Calculated properties

AlZn$_2$Li$_2$Sb in #160; DFT (LDA); cell volume per atom: 17.5 Å³/atom
FeInMn$_4$O$_7$ in #194; DFT-r2SCAN; largest atomic spin magnetic moment: 4.460 μ_B
Au$_2$Mn in #139, ε$_{biax}$ = +0.8% in the (001) plane; DFT-PBEsol; D(E) averaged from about 0.2 eV below to about 0.2 eV above E$_F$: 0.322 states/eV per atom; mean Fermi velocity ⟨v$_F$⟩: 7.947 10⁵ m/s; DOS spin polarization near E$_F$: -1.99 %; largest atomic spin magnetic moment: 3.702 μ_B; strain energy: 0.886 meV per atom; average in-plane stress (tensile positive): 1.041 GPa [experiment: unstrained Au2Mn (CaC2 type, I4/mmm): ordered moment = 3 μB (for Mn)]
InLi$_4$H$_4$ in #87; optB88-vdW; D(E) averaged from about 0.2 eV below to about 0.2 eV above E$_F$: 0.101 states/eV per atom
zinc blende ScN in #216; DFT-PBE; VRH shear modulus G: 45.07 GPa; VRH Young's modulus: 122.2 GPa; ΔE relative to the B1 phase: 303.2 meV per atom; Poisson's ratio (Hill): 0.355; v$_L$ (polycrystal): 7.753 km/s
Ca$_3$AsCl$_3$ in #221; DFT-r2SCAN; m$_e$*: 0.46 mₑ
Al$_3$Cu$_2$ in #166; LAK; theoretical band gap E$_g$: 0.00 eV
Al$_2$In$_6$P$_7$As in #156, in the Ga$_6$Al$_2$P$_7$As lattice; r²SCAN+rVV10; hole conductivity effective mass (directional harmonic mean): 0.357 mₑ